HSE06-D3(BJ)//r²SCAN+rVV10 run on clean Si(001) 2×1, reaction BH3(g) → BH2* + H* (dissociative adsorption) at facing atoms of two dimer rows (bare Si and bare Si), 2.36 nm² surface cell (remark: r2SCAN+rVV10 missed its lab check on barriers; the path was followed in a higher electronic state) finished: activation barrier (from the adsorbed state) = 0.71 eV, transition-state energy (relative to the separated reactants) = -0.64 eV, reverse barrier = 1.70 eV
HSE06-D3(BJ)//r²SCAN+rVV10 with a ωB97M-V cluster correction run on amorphous SiO2 with 4.1 OH per nm², etch step (*O)2SiCl2 + HCl(g) + H2O(g) → (*O)SiCl3 + *OH + H2O(g) (HCl breaking the Si-O back bond, with H2O as the proton's relay; once the site has reacted with 1 HCl), at the Si that starts bonded to O at 1.60, O at 1.61, Cl at 2.02 and Cl at 2.04 Å, whose 1.61 Å bond breaks, 1.45 nm² cell (remark: r2SCAN+rVV10 missed its lab check on barriers; one patch of a glass that a learned potential made; one site of one small amorphous model; the surface is metastable, as it has a lower form) finished: activation barrier (from the adsorbed state) = 0.98 eV, transition-state energy (relative to the separated reactants) = -0.10 eV, reverse barrier (from the adsorbed products) = 0.48 eV, overall barrier (largest rise from any state to a later one, desorption included) = 1.01 eV